HSE06 predicts that antifluorite Na<sub>2</sub>O has a calculated band gap of 3.5 eV.

r²SCAN gives Ca2TaWN4 [P-6m2] a calculated band gap of 0.0 eV.

HSE06 gives RbLiTlAsO<sub>4</sub> [Cmc2<sub>1</sub>, No. 36] a calculated band gap of 4.7 eV.

GW (G0W0@r2SCAN) predicts that Ca2BeAs2 [Ibam] has a calculated band gap of 1.8 eV.

HSE06 gives Si2TeS3 [C2] a calculated band gap of 3.1 eV.

r²SCAN gives Nb<sub>2</sub>V<sub>3</sub>Ga [Amm2, No. 38] a calculated band gap of 0.0 eV.

r2SCAN+rVV10 gives Sr<sub>4</sub>Bi<sub>3</sub> [I-43d, No. 220] a calculated band gap of 0.0 eV.

r2SCAN+D4 predicts that RhTe6Br3 [R-3c] has a calculated band gap of 1.4 eV.

r2SCAN+rVV10 predicts that Lu2Pd2Pb [Cmmm] has a calculated band gap of 0.0 eV.

HSE06 gives Mo<sub>3</sub>Se<sub>2</sub>S<sub>4</sub> [Amm2, No. 38] a calculated band gap of 1.8 eV.

G0W0 with spin-orbit coupling predicts that Ga<sub>3</sub>I<sub>2</sub>Br [Cm, No. 8] has a calculated band gap of 1.5 eV.

r²SCAN gives LuRh<sub>2</sub>Sn [Fm-3m, No. 225] a calculated band gap of 0.0 eV.

GGA-PBEsol gives Li<sub>2</sub>TiP<sub>2</sub> [P-3m1, No. 164] a calculated band gap of 0.0 eV.

r²SCAN predicts that LiAg<sub>2</sub>Sn [P4/mmm, No. 123] has a calculated band gap of 0.0 eV.

r2SCAN+D4 gives SbI<sub>3</sub> [Pnma, No. 62] a calculated band gap of 2.6 eV. In the lab, SbI3 (R-3) shows a band gap of 2.3 eV.

r2SCAN+rVV10 predicts that AgCdVO<sub>4</sub> [Cmcm, No. 63] has a calculated band gap of 2.1 eV.